Computed values

When GaSb (F-43m) with Be replacing 3.12% of the Ga atoms (5.5×10²⁰ cm⁻³) (periodic array of neutral dopants, at the undoped r2SCAN+rVV10 lattice, no spin-orbit coupling) is calculated with TASK on r2SCAN geometries (remark: not checked against measurements), the valence band maximum minus Fermi energy for the pristine crystal with an equal number of holes in the rigid-band picture is 0.272 eV and the Fermi-level DOS of the undoped crystal in the rigid-band approximation (RBA) at the same hole density p is 3.2e+21 per eV per cm³.

When a Si dangling bond (backed by three Si, a centre of the Pb family) near the interface of SiO2 on Si(001) (model 3) (0.9 Å into the Si from interface 1, total charge 0, reaction: Si-H + H′2 → Si-H′ + HH′) is calculated with r2SCAN+rVV10 (remark: one path at one site in one model; the same calculation in HSE06 missed its lab check), the energy barrier from the initial state to the transition state is 2.56 eV, the backward barrier is 2.44 eV and the reaction energy ΔE_r (E_FS − E_IS) is 0.12 eV.

When interstitial carbon diffusion in zirconium diboride in P6/mmm (on the way C takes a site of B and pushes that atom out, at the highest saddle for diffusion within the (001) plane, C next to 2 B, host B displaced off the lattice sites) is calculated with r2SCAN meta-GGA (remark: rough, from a coarse k-mesh), the relaxation volume is 11.3 Å³.

We ran r2SCAN with half a core hole on an O atom (neighbours Zn at 1.95 Å (which has 4 O), In at 2.10 Å (5 O), In at 2.20 Å (5 O), In at 2.37 Å (6 O); 1.8 Å from the defect) at an O vacancy (charge +2; the missing O was bonded to 2 In and 2 Zn; nearest metals Zn at 1.8 Å, Zn at 2.0 Å, In at 2.4 Å, In at 2.4 Å and Ga at 3.1 Å) in amorphous In-Ga-Zn-O (In:Ga:Zn = 5:1:3) (1 eV broadening, energy scale calibrated to ZnO's measured peak) (remark: such values missed their lab check; a learned potential made the glass; includes a lasting rearrangement of the glass) and found that its oxygen K-edge photoabsorption onset (defined by σ reaching 0.25 Mb) is 531.26 eV, its O K-edge XAS centroid (528–548 eV) is 538.45 eV, its O K-edge NEXAFS peak position (1st of 3) is 532.8 eV, its absorption peak position E_peak at the O K edge (peak 2 of 3) is 538.0 eV and its O K-edge absorption peak energy (3rd of 3 peaks) is 545.3 eV.

When Rh(CH2CHCH2)3 adsorbed on Rh(111) precovered with 3.8 N per nm² (1.57 nm² cell) is calculated with rev-vdW-DF2 (remark: this method missed its lab check on clean surfaces), the ΔE_ads (negative for stable adsorption) is -1.46 eV.

When GaSb (F-43m) with Sn replacing 3.12% of the Sb atoms (5.5×10²⁰ cm⁻³) (periodic array of neutral dopants, at the undoped r2SCAN+rVV10 lattice, no spin-orbit coupling) is calculated with LAK on r2SCAN geometries (remark: the same calculation in HSE06 missed its lab check), the optical band gap widening is 0.430 eV, the optical effective mass of the valence-band holes is 0.323 m0 and the bare free-carrier plasmon energy is 1.53 eV.

When a C atom (in C6H16NSi; bonded to 3 H and C; C-C 1.54 Å; one of 3 alike) of reacted SiH3(NiPr2) (split into C6H16NSi (on Al and N) and H (on Al)) on AlN(10-10) (clean surface) (coverage 1.08 per nm²) is calculated with r2SCAN ΔSCF on r2SCAN+rVV10 geometries (remark: not checked against measurements; other products may be lower), the C 1s BE shift (reference: C attached to C and 3 H in SiH3(NiPr2) vapor) is 0.05 eV, the C 1s chemical shift in the initial-state approximation, referenced to carbon bonded to 3 H and one C in the free SiH3(NiPr2) molecule is 1.63 eV and the relaxation contribution to the C 1s chemical shift, referenced to carbon bonded to 3 H and one C in the free SiH3(NiPr2) molecule is -1.58 eV.

When gaseous TiPh(OMe)3 (name: trimethoxo(phenyl)titanium) is calculated with ωB97X-D3(BJ), the Hirshfeld atomic charge of Ti is 0.61 e, the Hirshfeld group charge of Ph is -0.17 e and the Hirshfeld charge summed over the atoms of a single methoxo ligand is -0.15 e.

We ran RPBE ΔSCF on r2SCAN+rVV10 geometries on a C atom (bonded to 3 H and N; one of 9 alike) of intact adsorbed Ta(NMe2)5 on adsorbate-free Mo(110) (coverage 0.89 per nm²) (remark: not checked against measurements; partly dissociated, with a bond stretched by over 18%; at best metastable, as a reacted form is lower) and found that its C 1s XPS chemical shift vs. C bonded to 3 H and N in gas-phase Ta[N(CH3)2]5 (adsorbate-free surface work function added) is -0.71 eV.

We ran RPBE//r2SCAN+rVV10 on the etch step *Ga + *NH2 + HF(g) + HF(g) → *Ga-F + HF(g) + NH3(g) (HF turning NH2 into NH3, with a second HF as the proton's relay) on GaN(10-10), with one NH2 on each top Ga and one H on each top N (0.99 nm² cell) (remark: not checked against measurements; a higher saddle may lie on the way; the saddle covers only a later part of the step; the saddle covers only part of the step) and found that its barrier height above the first point on the reaction path is 0.90 eV, its TS energy relative to isolated reactants is -0.55 eV, its E_a,rev (from adsorbed products) is 0.75 eV and its overall activation energy (maximum energy rise from any state to any later state, desorption included) is 0.90 eV.

We ran optB86b-vdW on r2SCAN geometries on interstitial rhodium diffusion in molybdenum disilicide in I4/mmm (remark: not checked against measurements) and found that its activation energy for migration within the (001) plane is 2.98 eV and its upper bound on the barrier to 3D long-range migration, E_m is 3.44 eV.

We ran PBEsol on r2SCAN+rVV10 geometries on a shorted capacitor of tetragonal (P4mm) PbZr0.5Ti0.5O3 (001) between Rh(001) electrodes (16 cation planes thick, ending in (Zr,Ti)O2 below and PbO above, ordered alloy, fcc Rh strained to fit the film, single domain, at the top electrode) (remark: the same calculation in r2SCAN+rVV10 missed its lab check; the electrode is strained by up to 6.0%; an interface reacted; includes any change in the interface's bonding) and found that its Φ_n(P away from electrode) − Φ_n(P toward electrode) is -0.02 eV.

We ran r2SCAN+rVV10 on the etch step CHF3(g) → CHF2 (on 1 Hf and 1 O) + F (on 2 Hf) (CHF3 breaking its C-F bond) on bare monoclinic HfO2(001) (1.06 nm² cell) (remark: other bonds change too; the surface is metastable, as it has a lower form) and found that its zero-point energy correction to the activation barrier, relative to the adsorbed state is -0.17 eV and its ZPE(TS) − ZPE(separated reactants) is -0.15 eV.

When S on O's site next to a vacancy of Ga in beta-Ga2O3 in C2/m (on the Ga site with 4 O neighbours at a mean 1.84 Å and the O site with 3 Ga neighbours at a mean 1.91 Å, net spin 1 μB at charge -2 and 0 μB at charge -3) is calculated with r2SCAN + one-dimensional multiphonon theory with HSE06 coupling (remark: one charge is never the lowest (negative U); such values missed their lab check badly, and real capture can be far faster), the direct multiphonon electron capture cross-section at 300 K, charge state -2 is 3.8e-19 cm².

When a N(O)-Al(Ti) pair in anatase (titania) (charge +4, C1 symmetry, local vibrational mode: the 2nd highest of 4, an asymmetric O-N-O stretch) is calculated with r2SCAN meta-GGA (remark: its lab check passed, but had no case like this; the structure may be metastable in r2SCAN), the harmonic ¹⁴N → ¹⁵N isotope shift for the defect N atom is -26.0 cm⁻¹ and the harmonic wavenumber shift Δν for ¹⁸O-for-¹⁶O substitution at one oxygen atom 1.27 Å from the defect's nitrogen is -18.7 cm⁻¹.

When the reaction 5 Ti(CH3)2Cp2(g) + 3/2 Si3H8(g) → Ti5Si3(s) + 10 CpH(g) + 5 C2H4(g) + 3 H2(g) + 3/2 SiH4(g) is calculated with r2SCAN+rVV10//rev-vdW-DF2 (remark: this method missed its lab check, putting depositions too far uphill), the ZPE-uncorrected reaction energy (electronic energies only) is 9.53 eV, the Gibbs free energy change at 200 °C for gaseous reactants and products each at 1 bar is 0.05 eV, the Gibbs free energy change at 300 °C for gaseous reactants and products each at 1 bar is -1.78 eV and the Gibbs free energy change at 400 °C for gaseous reactants and products each at 1 bar is -3.56 eV.